formula; space group; case; theory; remark; result
CrTi2N3; Immm, No. 71; biaxial ε_∥ = -0.8%, (001) plane; SevenNet-0 (machine-learned potential); -; "energy relative to the unstrained cell 1.214 meV/atom; mean in-plane stress, positive in tension -2.612 GPa"
TaGe2; P6222; +3% uniaxial strain along [0001]; optB88-vdW; doubtful; energy relative to the unstrained cell 14.90 meV/atom
t-zirconium oxide; -; biaxial ε_∥ = +1.5%, (110) plane; rigid-ion Morse (force field); doubtful; "energy relative to the unstrained cell 11.19 meV/atom; mean in-plane stress, positive in tension 10.57 GPa"
L12 Cu3Pd; Pm-3m, No. 221; biaxial ε_∥ = -1%, (111) plane; MEAM (force field); -; "energy relative to the unstrained cell 2.295 meV/atom; mean in-plane stress, positive in tension -3.153 GPa"
SnTi2Ba3O9; Pmm2, No. 25; +1.5% strain applied along the [010] axis; MACE-MPA-0 (machine-learned potential); -; "energy relative to the unstrained cell 1.832 meV/atom; uniaxial stress, positive in tension 2.798 GPa"
Al2ScN3; P3m1, No. 156; biaxial ε_∥ = +2%, (0001) plane; PET-OMat-S (machine-learned potential); -; "energy relative to the unstrained cell 10.40 meV/atom; mean in-plane stress, positive in tension 6.705 GPa"
indium(III) phosphate (InPO4); Pnma, No. 62; -1.2% strain applied along the [010] axis; LDA; -; "energy relative to the unstrained cell 0.747 meV/atom; uniaxial stress, positive in tension -1.625 GPa"
B20 cobalt monosilicide; P2_13, No. 198; biaxial ε_∥ = +0.5%, (111) plane; PET-MAD-S 1.6 (machine-learned potential); -; "energy relative to the unstrained cell 0.728 meV/atom; mean in-plane stress, positive in tension 2.139 GPa"
ZrTiCo2Si4; Pm; +3% biaxial strain in the (100) plane; CHGNet 0.3.0 (machine-learned potential); -; "energy relative to the unstrained cell 8.483 meV/atom; mean in-plane stress, positive in tension 3.596 GPa"
anatase titania; -; (001) in-plane biaxial strain of +2%, no out-of-plane cell relaxation; r²SCAN+D3(BJ); -; "energy relative to the unstrained cell 14.21 meV/atom; mean in-plane stress, positive in tension 9.503 GPa"
Co3O4; Fd-3m; +3.6% shear strain between [001] and [110]; MACE-MPA-0 (machine-learned potential); -; "energy relative to the unstrained cell 2.335 meV/atom; shear stress 2.070 GPa"
HfWN; P31m; +2.4% biaxial strain in the (11-20) plane; SevenNet-0 (machine-learned potential); -; "energy relative to the unstrained cell 14.64 meV/atom; mean in-plane stress, positive in tension 6.860 GPa"